Computed values

Q: What does rev-vdW-DF2 give for AgAuZnSiTe4 in I-4?
A: The highest zone-centre vibration of the computed cell is 316.1 cm⁻¹ and the energy of mixing from Au2ZnSiTe4 and Ag2ZnSiTe4 in the I-42m structure is 0.804 meV/atom.